Task: estimate the r2SCAN+rVV10 with HSE06 band edges result for the monoclinic strontium metasilicate (11-1)/monoclinic calcium orthovanadate (100) heterointerface.
Answer: valence band offset of SrSiO3 with respect to Ca3V2O8 -0.701 eV and conduction band offset of SrSiO3 with respect to Ca3V2O8 0.754 eV

Task: estimate the r2SCAN+rVV10 with HSE06 band edges result for P-3m1 Ho2O2Se(0001) on P-3m1 SnSe2(0001) (remark: 4f levels left out).
Answer: valence band offset of Ho2O2Se with respect to SnSe2 1.10 eV and conduction band offset of Ho2O2Se with respect to SnSe2 2.79 eV

Task: estimate the r2SCAN+rVV10 with HSE06 band edges result for the monoclinic gallium(III) selenide (010)/silicon carbide (110) (F-43m) heterointerface.
Answer: valence band offset of Ga2Se3 with respect to SiC 0.112 eV and conduction band offset of Ga2Se3 with respect to SiC -0.0561 eV

Q: What does r2SCAN+rVV10 with HSE06 band edges give for Fm-3m HfO2(110) on R-3c RhF3(10-14)?
A: The valence band offset of HfO2 with respect to RhF3 is -0.0112 eV and the conduction band offset of HfO2 with respect to RhF3 is 2.22 eV.

Task: estimate the r2SCAN+rVV10 with HSE06 band edges result for the M'-type gadolinium tantalate (001)/tetragonal Si3Ge(112) [diamond structure (110)] heterointerface (remark: 4f levels left out).
Answer: valence band offset of GdTaO4 with respect to Si3Ge -4.42 eV and conduction band offset of GdTaO4 with respect to Si3Ge 0.360 eV

Q: What does r2SCAN+rVV10 with HSE06 band edges give for the cubic osmium monosilicide (110)/antiferroelectric lead zirconate (100) heterointerface?
A: The valence band offset of OsSi with respect to PbZrO3 is 1.47 eV and the conduction band offset of OsSi with respect to PbZrO3 is -1.27 eV.

Task: estimate the r2SCAN+rVV10 with HSE06 band edges result for the rhombohedral IGZO(11-20)/orthorhombic ruthenium diantimonide (010) heterointerface.
Answer: valence band offset of InGaZnO4 with respect to RuSb2 -1.87 eV and conduction band offset of InGaZnO4 with respect to RuSb2 0.597 eV

Task: estimate the r2SCAN+rVV10 with HSE06 band edges result for the cubic zinc sulfide (110)/tetragonal InGaP2(001) [zincblende (100)] heterointerface.
Answer: valence band offset of ZnS with respect to InGaP2 -0.867 eV and conduction band offset of ZnS with respect to InGaP2 0.757 eV

Task: estimate the r2SCAN+rVV10 with HSE06 band edges result for the tetragonal zinc silicon arsenide (101)/tetragonal AlInP2(100) [zincblende (110)] heterointerface.
Answer: valence band offset of ZnSiAs2 with respect to AlInP2 0.664 eV and conduction band offset of ZnSiAs2 with respect to AlInP2 0.171 eV

Q: What does r2SCAN+rVV10 with HSE06 band edges give for the rhombohedral thallium bismuth telluride (0001)/hexagonal beryllium oxide (10-10) heterointerface, fit 2?
A: The valence band offset of TlBiTe2 with respect to BeO is 4.25 eV and the conduction band offset of TlBiTe2 with respect to BeO is -5.14 eV.

Q: What does r2SCAN+rVV10 with HSE06 band edges give for P4mm PbTiO3(100) on Pnma LaAsTe(001)?
A: The valence band offset of PbTiO3 with respect to LaAsTe is -2.60 eV and the conduction band offset of PbTiO3 with respect to LaAsTe is -0.198 eV.

Task: estimate the r2SCAN+rVV10 with HSE06 band edges result for the chalcopyrite magnesium germanium phosphide (001)/cubic tin telluride (100) heterointerface, fit 2.
Answer: valence band offset of MgGeP2 with respect to SnTe -0.788 eV and conduction band offset of MgGeP2 with respect to SnTe 1.04 eV